Computed values

When In on the Rh site in Sr₃RhN₃ (P6₃/m) (sublattice concentration 1/4) is calculated with r2SCAN, the a-axis lattice constant is 7.702 Å, the unit-cell parameter c is 5.343 Å, the doped-site bond distance d_avg, averaged over the 3 nearest neighbours is 2.103 Å and the relative variation of the volume per atom is 1.833 %.

When the Ba₂SnTe₃(112̄0) surface (P3̄m1) (slab thickness = 7.1 Å) is calculated with HSE06, the average distance from each atom to its closest neighbor is 3.296 Å, the separation of the film's two opposite outermost atomic planes is 5.019 Å and the minimum atomic pair distance r_min is 3.036 Å.

When the KLiO(001) surface (Cmce) (slab thickness = 12.8 Å) is calculated with HSEsol, the EA is 1.7 eV.

We ran PET-OMat-S (machine-learned potential) on the MnCo₅(101) surface (P4/mmm) (slab thickness = 9.5 Å) and found that its surface energy per unit area is 2.5 J/m2.

We ran HSE06 on Sb on the Sn site in GeSi₂C₂Sn (P6₃mc) (sublattice concentration 1/8) and found that its density of states N(E) averaged over approximately EF ± 0.4 eV is 0.131 states/eV per atom.

When As on the Se site (site 5 of 6) in Cd₂Zn₂Se₃Te (Pm) (sublattice concentration 1/12) is calculated with LDA (remark: doubtful), the net spin magnetic moment per cell is 0.333 Bohr magnetons and the highest spin magnetic moment among all atomic sites is 0.169 Bohr magnetons.

When a substitutional Be atom in elemental bismuth-I (sublattice concentration 1/32) is calculated with HSE06, the density of states N(E) averaged over approximately EF ± 0.4 eV is 0.196 states/eV per atom.

We ran optB86b-vdW on Cu on the Si site in La₃PdAl₃Si₂ (P31m) (sublattice concentration 1/12) and found that its density of states N(E) averaged over approximately EF ± 0.4 eV is 0.516 states/eV per atom.

We ran r2SCAN on Ta on the Zr site (site 3 of 3) in HfZr₅P₆ (C2/m) (sublattice concentration 1/15) and found that its a-axis lattice constant is 6.443 Å, its b lattice parameter is 11.16 Å, its unit-cell parameter c is 6.473 Å, its doped-site bond distance d_avg, averaged over the 6 nearest neighbours is 2.584 Å and its relative variation of the volume per atom is -0.810 %.

When P on the N site (next to 2 Nb and 4 Ti) in Ti₃Nb₂C₂N₃ (I4/mmm) (sublattice concentration 1/15) is calculated with HSE06, the density of states N(E) averaged over approximately EF ± 0.4 eV is 0.294 states/eV per atom.

We ran MS1 on a thin (111)-oriented layer of Ti₃Te (about 7 Å thick, with hafnium in place of the outermost titanium) and found that its work function φ is 3.9 eV.

When a free-standing 2D crystal of ZrSnTe₄ (Cmc2₁) (1 ML) is calculated with r2SCAN+D3(BJ), the EA is 4.0 eV.

When Te on the Si site (site 1 of 3) in 6H-carborundum (sublattice concentration 1/24) is calculated with PBEsol, the ΔE_sub is 7.0 eV.

We ran HSE06 on the MgCd₃S₃Se(112̄0) surface (P3m1) (slab thickness = 8.3 Å) and found that its E_vac − E_VBM is 6.6 eV.

We ran r2SCAN+rVV10 on Sn4Ge4Se7S5 (P1) (remark: doubtful: the cell and its end members may not have kept one structure) and found that its excess enthalpy over a mechanical mixture of P21/c SnGeSe₃ and P21/c SnGeS₃ is 8.328 meV atom⁻¹.

We ran HSE06 on a neutral vacant Zn site in Y₃Zn₄Ga₄ (C2/m) (relative to the pure elements, supercell of 33 atoms) (remark: doubtful: it includes the strain energy of another functional's geometry) and found that its formation energy E_f is 1.3 eV.